Computed values

Task: estimate the PET-OMAD-S (machine-learned potential) result for Al<sub>4</sub>PN<sub>3</sub> (P-43m).
Answer: bulk modulus K 158 GPa

Q: What does DFT (PBEsol) give for Zr3VCN3 (Amm2)?
A: The N(E) within ~0.2 eV of E<sub>F</sub> is 0.408 states/eV per atom, the spin polarisation near the Fermi level is 7.15 % and the highest spin magnetic moment among all atomic sites is 0.492 μB.

Q: What does vdW-DF2 give for In5Cl9 (R-3c) (at 1.5 GPa)?
A: The hole effective mass m<sub>h</sub>* harmonically averaged over directions is 1.871 m₀.

Task: estimate the PET-MAD-S 1.6+D3(BJ) (machine-learned potential) result for ordered In<sub>0.125</sub>Ga<sub>0.875</sub>Sb (P3m1) (remark: without LO-TO splitting).
Answer: highest optical phonon frequency at Γ 228 cm-1